First-principles data

Compound	Symmetry	Theory	Remark	Magnetic moment [μB per atom]
Zr₅TaN₆	C2/m, monoclinic	DFT (r2SCAN)	-	0.00
Zn₃Al₂S₆	Cm, monoclinic	DFT (r2SCAN)	-	0.00
Ti₂TaMo₂	R-3m, rhombohedral	DFT (r2SCAN)	the magnetic order is undecided	0.05
Mn₇PdN₂	P4/mmm, tetragonal	DFT (r2SCAN)	the magnetic order is undecided	1.01
GaSbSe₃	Pnma, orthorhombic	HSE06+D3	-	0.00
Ti₄MoTe₄	I4/m, tetragonal	DFT (PBEsol)	-	0.00
NaV₃O₇	Pmmn, orthorhombic	r2SCAN+U	-	0.00
bixbyite In₂O₃	Ia-3, cubic	r2SCAN+rVV10	-	0.00
Ta₄Nb₄Re	I4/mmm, tetragonal	DFT (r2SCAN)	-	0.00
YZnAsO	P4/nmm, tetragonal	r2SCAN+rVV10	-	0.00
BaSrZnP₂	Cmc2₁, orthorhombic	r2SCAN+rVV10	-	0.00
SrAgGe	P-6m2	DFT (r2SCAN)	-	0.00